Computed values

(110) MgZrPdZn surface (F-43m), 4.6 Å thick
functional: WC
density of electronic states g(E) within roughly 0.2 eV on either side of the Fermi level: 0.658 states/eV per atom

(110) Ni2AgSi surface (P4/mmm), 3.9 Å thick
functional: LDA
density of electronic states g(E) within roughly 0.2 eV on either side of the Fermi level: 0.625 states/eV per atom

V6Au, slab model of the (10-10) surface, approx. thickness: 10 Å, orientation: {541} (parent cubic basis)
functional: BEEF-vdW
density of electronic states g(E) within roughly 0.2 eV on either side of the Fermi level: 1.188 states/eV per atom

(001) AuO surface (C2/c), 7.7 Å thick
functional: mBEEF
density of electronic states g(E) within roughly 0.2 eV on either side of the Fermi level: 0.763 states/eV per atom

(10-10) VMoSi surface (P-62m), 23.0 Å thick
functional: GGA-PBEsol
density of electronic states g(E) within roughly 0.2 eV on either side of the Fermi level: 0.635 states/eV per atom

CaAuGa, slab model of the (100) surface, ~8 Å thick, indexed on the ordered crystal's axes, outermost Ca replaced by Ba
functional: HSE
density of electronic states g(E) within roughly 0.2 eV on either side of the Fermi level: 0.417 states/eV per atom

Cu3Si, slab model of the (0001) surface, roughly 8 angstroms thick
functional: HSE
density of electronic states g(E) within roughly 0.2 eV on either side of the Fermi level: 0.196 states/eV per atom

(010) Ti3Ir2NiIn2Al surface (Amm2), 6.3 Å thick
functional: HSE
density of electronic states g(E) within roughly 0.2 eV on either side of the Fermi level: 0.750 states/eV per atom

(101) Zr5MnSb2 surface (I4/mcm), 12.2 Å thick
functional: GGA-PBEsol
density of electronic states g(E) within roughly 0.2 eV on either side of the Fermi level: 1.044 states/eV per atom
spin polarization P close to the Fermi level: 7.75 %
largest local magnetic moment (spin contribution): 1.568 μB

(110) Pt5Pd3 surface (P4/mmm), 3.9 Å thick
functional: GGA-PBEsol
remark: doubtful
density of electronic states g(E) within roughly 0.2 eV on either side of the Fermi level: 1.821 states/eV per atom

(11-20) Mo4C3 surface (R3m), 4.5 Å thick
functional: LDA
density of electronic states g(E) within roughly 0.2 eV on either side of the Fermi level: 0.593 states/eV per atom

(100) Sc2SbS surface (Pnma), 9.9 Å thick
functional: WC
density of electronic states g(E) within roughly 0.2 eV on either side of the Fermi level: 0.545 states/eV per atom

(100) YFeCrSi2 surface (I-4m2), 7.7 Å thick
functional: r²SCAN
density of electronic states g(E) within roughly 0.2 eV on either side of the Fermi level: 0.546 states/eV per atom
spin polarization P close to the Fermi level: 9.71 %
largest local magnetic moment (spin contribution): 3.385 μB

(110) RhCo2Ni2Al5 surface (P4/mmm), 4.0 Å thick
functional: PBEsol+SOC
density of electronic states g(E) within roughly 0.2 eV on either side of the Fermi level: 0.957 states/eV per atom
largest local magnetic moment (spin contribution): 0.778 μB
magnitude of the largest atomic orbital magnetic moment: 0.047 μB

Pt2Sn3 (R-3c), (10-11) surface, 11.1 Å film
functional: HSE
remark: doubtful
density of electronic states g(E) within roughly 0.2 eV on either side of the Fermi level: 0.418 states/eV per atom

(11-20) RuCoNi2 surface (P-6m2), 5.1 Å thick
functional: WC
density of electronic states g(E) within roughly 0.2 eV on either side of the Fermi level: 1.603 states/eV per atom
spin polarization P close to the Fermi level: -42.49 %
largest local magnetic moment (spin contribution): 1.942 μB

(100) W2CoPt surface (I4/mmm), 5.6 Å thick
functional: r²SCAN
remark: doubtful
density of electronic states g(E) within roughly 0.2 eV on either side of the Fermi level: 1.047 states/eV per atom

Ca3Y (P4/nmm)
functional: HSE
density of electronic states g(E) within roughly 0.2 eV on either side of the Fermi level: 1.026 states/eV per atom

(10-10) Sc2ZnAl3 surface (P6_3/mmc), 4.6 Å thick
functional: HSE
remark: doubtful
density of electronic states g(E) within roughly 0.2 eV on either side of the Fermi level: 0.749 states/eV per atom

(11-20) Rh3Co4 surface (R-3m), 3.9 Å thick
functional: GAM
density of electronic states g(E) within roughly 0.2 eV on either side of the Fermi level: 1.466 states/eV per atom
spin polarization P close to the Fermi level: -68.67 %
largest local magnetic moment (spin contribution): 2.102 μB

(100) Sc5SiS5 surface (C2/m), 11.0 Å thick
functional: r²SCAN+D3(BJ)
density of electronic states g(E) within roughly 0.2 eV on either side of the Fermi level: 0.319 states/eV per atom

(110) LaGaSe2 surface (Cmcm), 8.2 Å thick
functional: r²SCAN
density of electronic states g(E) within roughly 0.2 eV on either side of the Fermi level: 0.169 states/eV per atom

(101) Ta2Ge surface (I4/mcm), 10.0 Å thick
functional: HSE
density of electronic states g(E) within roughly 0.2 eV on either side of the Fermi level: 0.531 states/eV per atom

Ir4Al (I4/m), (101) surface, 9.7 Å film
functional: GGA-PBEsol
density of electronic states g(E) within roughly 0.2 eV on either side of the Fermi level: 0.914 states/eV per atom

MgRuAs (P-62m)
functional: rMS-RPBEl
density of electronic states g(E) within roughly 0.2 eV on either side of the Fermi level: 0.370 states/eV per atom

PdAl2 (Fm-3m), (110) surface, 18.7 Å film
functional: GGA-PBEsol
density of electronic states g(E) within roughly 0.2 eV on either side of the Fermi level: 0.389 states/eV per atom

Mg3Y3AgZn2 (P-62m)
functional: HSE
density of electronic states g(E) within roughly 0.2 eV on either side of the Fermi level: 0.577 states/eV per atom

(110) ordered PdGe0.5Si0.5 surface (P4mm), 19.3 Å thick
functional: HSE
density of electronic states g(E) within roughly 0.2 eV on either side of the Fermi level: 0.198 states/eV per atom

(100) Rh2In2Sn surface (P4/mbm), 10.6 Å thick
functional: v2-sregTM
density of electronic states g(E) within roughly 0.2 eV on either side of the Fermi level: 0.593 states/eV per atom

TiSn2TaS8 (P2/m), 2D sheet, 1 monolayer
functional: optPBE-vdW
remark: doubtful: the cells may differ in a second way, such as a distortion that only some of them made, so their differences needn't come from the stated change
density of electronic states g(E) within roughly 0.2 eV on either side of the Fermi level: 0.215 states/eV per atom

Ba2NiZn (R3m)
functional: r²SCAN-L
density of electronic states g(E) within roughly 0.2 eV on either side of the Fermi level: 0.856 states/eV per atom
Fermi velocity averaged over the Fermi surface: 2.854 10⁵ m/s

(010) Sr2PtZn surface (P2_1/m), 8.8 Å thick
functional: r²SCAN+SOC
density of electronic states g(E) within roughly 0.2 eV on either side of the Fermi level: 0.422 states/eV per atom